Calculations on SiSn (Cm) (uniaxial strain ε = +0.75% along [010]) with r2SCAN yield a maximum first-shell bond length around tin of 2.823 Å and an average Poisson strain of -0.158 %.